LDA run on Er₃GaO [Pm3̄m] finished: calculated bandgap = 0.00 eV
HSE06 run on D019 WIr3 [P63/mmc], +6.75% shear strain between [11-20] and [1-100] finished: calculated bandgap = 0.00 eV
PBEsol run on altaite (lead(II) telluride), shear strain of +2.4% between the [110] and [001] directions finished: calculated bandgap = 0.48 eV; vs expt.: unstrained PbTe (rock salt, Fm-3m): band gap 0.31 eV (300 K)
PBEsol+D3(BJ) run on BaMgSeSO₈ [R3], under 10 GPa pressure finished: calculated bandgap = 4.71 eV
HSE06+D3(BJ) run on nickel diselenide (NiSe₂) [R3̄m], at the lattice parameters of NiS₂ (remark: doubtful: it relaxed to a cell whose proportions differ from the given one's by over 8%) finished: calculated bandgap = 0.00 eV
PBEsol+SOC run on Cu₅Al₆ [Immm] finished: calculated bandgap = 0.00 eV
LDA (VWN) run on tin monophosphide (SnP) [P3̄m1] finished: calculated bandgap = 0.00 eV
HSE06+D3 run on C₇H₈N₄S [P2₁], -3% equibiaxial strain in (001) finished: calculated bandgap = 3.65 eV
GW (G0W0 from HSE06) run on InNbO4 [P2/c] finished: calculated bandgap = 5.23 eV
PBEsol run on U4Te3O4 [I4/mmm], +3% uniaxial strain along [001] (remark: doubtful) finished: calculated bandgap = 0.00 eV
WC run on CsY2TlS4 [P-6m2], on the lattice of CsY2TlSe4 finished: calculated bandgap = 1.97 eV
PBEsol run on InGa3N3Sb [Cm] finished: calculated bandgap = 0.00 eV